Calculated properties

- orthorhombic BiCuS in Pnma, No. 62: DFT-HSE06 calculated lowest direct bandgap 0.36 eV, calculated Eg^SOC 0.00 eV
- rhombohedral Ni2Fe3Nb(PO4)6 in R3, No. 146, neutral vacant oxygen site, oxygen chemical potential at its upper limit: r²SCAN+U defect formation energy 4.46 eV
- hexagonal PrRhIn in P-62m, No. 189, (11-20) face: DFT-r2SCAN γ_surf 1.16 J/m²
- tetragonal V2Ru3Be in P4/mmm, No. 123, (102) face: DFT-r2SCAN γ_surf 2.99 J/m²
- hexagonal Sc3Au2In3 in P-62m, No. 189, (10-10) face: DFT-r2SCAN (remark: on (10−10), next to Sc) Ea(CH4* dissociation, r2SCAN) 0.91 eV, CH4 dissociation barrier starting from the gas-phase molecule at the r2SCAN level 0.661 eV, r2SCAN dissociative adsorption energy of CH4 (adjacent fragments) -1.17 eV, r2SCAN transition-state energy for CH4 dissociation 0.66 eV
- GaHf3N2 in P63/mmc: DFT-HSE06 calculated band gap 0.00 eV
- monoclinic CdC5N4H5Cl3 in P2_1/c, No. 14: DFT-HSE06 calculated band gap 3.23 eV
- CuAu-ordered CuInS2: DFT-HSE06 calculated band gap 1.15 eV [measured: CuInS2 (chalcopyrite, I-42d): band gap 1.5 eV (298 K)]
- monoclinic Ba2Ho(BO3)2Cl in P2_1/m, No. 11: r²SCAN+rVV10 formation energy per atom -3.25 eV/atom
- orthorhombic TiSnO4 in Cmmm, No. 65: py-sc-fermi, on r²SCAN's energies with HSE06's band edges Fermi energy EF above the valence band maximum at 300 K 0.99 eV, base-10 logarithm of the hole carrier concentration per cubic centimeter at 300 K 3.1, log₁₀(NA/cm⁻³) for all dissolved acceptor atoms 18.7
- rhombohedral Tl3SbS3 in R3m, No. 160: DFT-r2SCAN atomic volume 29.0 Å^3/atom
- orthorhombic CaNiGa4 in Cmcm, No. 63: DFT (LDA) atomic volume 16.2 Å^3/atom
- DyTl3 in Pm-3m, (111) surface: DFT-r2SCAN r2SCAN energy change on adsorption of H2O without dissociation -0.88 eV
- La2MgNi9 in R3m, (10-14) surface: DFT-r2SCAN γ_surf 1.63 J/m²
- Ti3NbAs2 in I4mm: DFT-r2SCAN shear modulus G 72 GPa, Young modulus 186 GPa
- monoclinic CaY2Te4 in C2/m, No. 12, elements: metals: r²SCAN+rVV10 minimum site-exchange energy of two unlike atoms 0.40 eV